Simulation summary

amorphous InGaZnO4 of low density (5.24 g/cm³), Ga atom (with a share of the trapped electrons; neighbours O at 1.88, 1.91 and 1.93 Å; nearest metal Zn at 2.51 Å; 1.46 Å from the defect) at an O vacancy (charge 0; the missing O was bonded to 1 In, 1 Ga and 1 Zn; nearest metals Ga at 1.5 Å, Zn at 1.7 Å, In at 2.3 Å, Zn at 3.0 Å and Zn at 3.2 Å)
functional: LAK on r²SCAN geometries
remark: such values missed their lab check; a learned potential made the glass; the structure isn't a minimum in HSE06
quadrupole coupling C_Q of ⁷¹Ga: 21.0 MHz
field-gradient asymmetry η: 0.58